Simulation summary

interstitial F at the coincidence interface of tetragonal MoSi2(110) with Ru(0001), most stable site, one solute atom per 1.24 nm², matched at 7:19 surface cells, rotated by 4.2°, Ru strained by 1.6% and 1.3% by r²SCAN (remark: an idealized interface, with no sites tried inside the Ru) → d_min(F-Si) at the F solute 1.71 Å, d_min(F-Mo) at the F solute 2.09 Å, Bader partial charge of the F impurity atom -0.97 e, Voronoi cell volume of the F solute 11.2 Å³